DFT results

| Compound | Symmetry | Functional | Magnetization M [μ_B/atom] |
|---|---|---|---|
| BaCl4Zn | Pnna, no. 52 | r2SCAN+rVV10 | 0.00 |
| BaCuInS2Se | Cmcm, no. 63 | r2SCAN+rVV10 | 0.00 |